First-principles data

crystal, symmetry, method, average volume per atom [Å^3/atom]
Ca2CuO2F2, I4/mmm, r²SCANh, 12.3
Rb2NiF4, I4/mmm, r²SCAN+U, 16.4